- HoAuSn (space group F-43m), +2% biaxial strain in the (001) plane: MACE-MPA-0 (machine-learned potential) strain energy 8.518 meV atom⁻¹, mean in-plane stress σ_∥ (positive = tensile) 2.706 GPa